{"formula": "a-SiO2 (4.1 Si-CH3/nm²)", "case": "C atom (in C4F5; bonded to 2 F and 2 C) of reacted hexafluorobutadiene (split into C5H3F5 (with CH3 from the slab, with no bond to the surface) and F (on Si)), 0.69 nm⁻² coverage", "xc": "PBEsol ΔSCF on r2SCAN+rVV10 geometries", "remark": "its lab check passed, but had no case like this; one small patch, and a learned potential made the glass; other products may be lower", "core-level C 1s binding energy (from the vacuum level of the adsorbate-free surface, calibrated to one measured line) [eV]": 295.34}
{"formula": "β-Si3N4(0001) with 6.0 Si-H and 6.0 NH per nm²", "case": "band of the Si-H stretch of SiH bonded to three N (9 modes per cell), simulation cell of 1.5 nm²", "xc": "r2SCAN+rVV10", "remark": "such values missed their lab check in r2SCAN+rVV10", "harmonic wavenumber of the band's lowest mode [cm-1]": 2215, "harmonic wavenumber of the band's highest mode [cm-1]": 2226, "harmonic wavenumber (as seen by a field normal to the surface) [cm-1]": 2226, "harmonic wavenumber (as seen by a field parallel to the surface) [cm-1]": 2216}
{"formula": "a-InGaZnO4 (low density, 5.24 g/cc)", "case": "O atom (bonded to 2 In, 1 Ga and 1 Zn; 3.64 Å from the defect) at interstitial H (charge -1; as a hydroxyl; nearest metals In at 2.5 Å, In at 2.7 Å, Zn at 2.8 Å, In at 2.8 Å and In at 3.1 Å)", "xc": "r2SCAN", "remark": "not checked against measurements; a learned potential made the glass; metals trap two of the electrons, and in HSE06 such forms are almost never as stable as charge +1; includes a lasting rearrangement of the glass; without the cell's charged background, about 0.2 eV higher per unit of positive charge; with the core hole its sign may differ", "initial-state O 1s binding-energy shift (relative to its element's mean in the defect-free film) [eV]": -0.05, "initial-state O 1s binding-energy shift (relative to the same atom without the defect) [eV]": -0.51}
{"formula": "bare Ru(0001) slab", "case": "reaction [C2H3O2]* + HfCp(OMe)3 → OMe* + [C2H3O2]Hf(C5H5)(OMe)2* (HfCp(OMe)3 = (cyclopentadienyl)trimethoxohafnium) at a full inhibitor layer of acetic acid (bound by AcOH → C2H3O2* + ½ H2; 7.6 per nm²), supercell area of 1.57 nm²", "xc": "r2SCAN+rVV10", "remark": "not checked against measurements; from a constrained structure, not a true saddle; its electronic state is in doubt", "transition-state energy (relative to the separated reactants) [eV]": 4.58, "activation barrier (from the adsorbed state) [eV]": 5.14}
{"formula": "Mn5 cluster on W(110)", "case": "unreacted on the surface", "xc": "r2SCAN+rVV10", "remark": "this method missed its lab check", "energy of the heaped or upright form less the flat-lying form [eV]": 1.48}
{"formula": "zinc-blende AlP", "sg": "F-43m", "case": "Ge on P's site, charge -1, no free-carrier scattering, 1e20 defects/cm³", "xc": "PBEsol (partly with r2SCAN force constants) + T-matrix and Boltzmann transport", "remark": "the same calculation in r2SCAN missed its lab check on dopants that give free carriers", "mean phonon-defect scattering rate from the mass change alone (1 THz) [ns⁻¹]": 0.11, "mean phonon-defect scattering rate from the mass change alone (1.5 THz) [ns⁻¹]": 0.73, "mean phonon-defect scattering rate from the mass change alone (2 THz) [ns⁻¹]": 3.5, "mean phonon-defect scattering rate from the mass change alone (3 THz) [ns⁻¹]": 58, "mean phonon-defect scattering rate from the mass change alone (4 THz) [ns⁻¹]": 37, "mean phonon-defect scattering rate from the mass change alone (6 THz) [ns⁻¹]": 23}
{"formula": "polar orthorhombic (Pca21) Hf0.5Zr0.5O2 with Sc on 6.25% of the cation sites and compensating vacancies on 1.56% of the O sites", "case": "clamped to the polar phase's (001) plane at 0% biaxial strain, in its own lowest orientation, one quasi-random Hf15Zr15Sc2O63 cell", "xc": "r2SCAN", "remark": "not checked against measurements", "shortest edge of the pseudocubic cell [Å]": 5.051, "middle edge of the pseudocubic cell [Å]": 5.088, "longest edge of the pseudocubic cell [Å]": 5.257}
{"formula": "one Re atom on free-standing monolayer 1H-MoS2 with a 21.8° tilt boundary of pentagons and heptagons, with S-S bonds", "xc": "HSE06+rVV10 on r2SCAN+rVV10 geometries", "remark": "the same calculation in r2SCAN+rVV10 missed its lab check", "energy relative to an adatom on the pristine sheet (at its deepest site) [eV]": -7.18}